Computed values

When the reaction Al(CH3CH(CH2)CH3)2(acac)* → Al(CH3CH(CH2)CH3)2* + acac* on Al/Cu-terminated θ-CuAl2(101) (acac: acetylacetonate) is calculated with harmonic transition-state theory on optB88-vdW//rev-vdW-DF2 (remark: the same calculation in rev-vdW-DF2 missed its lab check on barriers), the log10 of the backward rate constant in s⁻¹ (300 °C, per site at unit coverages) is 11.2 and the log10 of the reaction probability per collision from the gas (300 °C) is 0.0. When a Si atom (in C4H11O3Si; bonded to 3 O, and to 2 O of the surface) of the adsorbed product of the step O-Si(OEt)3* + H2O → O-Si(OH)(OEt)2* + EtOH (earlier: Si(OEt)4 binds at O-H and loses OEt as EtOH) on hydroxylated m-HfO2(-111) with terminal and bridging OH coverages of 2.3 and 2.3 nm⁻² (coverage 0.76 per nm²) is calculated with r²SCAN ΔSCF on r²SCAN+rVV10 geometries (remark: its lab check passed, but had no case like this; the product may have lower forms), the core-level Si 2p3/2 binding energy (from the vacuum level of the adsorbate-free surface, calibrated to one measured line) is 107.25 eV.